First-principles data

| crystal | symmetry | functional | density of states within about 0.2 eV of the Fermi level [states/eV per atom] | mean Fermi velocity [10⁵ m/s] | spin polarisation near the Fermi level [%] | largest spin moment on one atom [μB] |
|---|---|---|---|---|---|---|
| PbCuCoRe | F-43m, No. 216 | DFT-PBEsol | 0.870 | 2.470 | -15.07 | 1.203 |